aqueous [Cu(NO3)(OH)(H2O)4], octahedral, doublet, ligand bound by 1 O; ligand, in any protonation state: nitrate / ωB97M-V/SMD//B3LYP-D4 with no outer waters / Wiberg bond index between Cu and the ligand O atom 0.16 / bond order between copper and coordinated OH⁻ from Wiberg analysis 0.36 / lowest Cu–H2O bond order (Wiberg) 0.06 / largest Cu–water Wiberg bond order 0.15
[Cu(H2PO2)(H2O)2](aq), distorted T-shaped, singlet, ligand bound by 1 O; ligand, in any protonation state: hypophosphite / ωB97M-V/SMD//B3LYP-D4 with no outer waters / Wiberg bond index between Cu and the ligand O atom 0.23 / lowest Cu–H2O bond order (Wiberg) 0.06 / largest Cu–water Wiberg bond order 0.17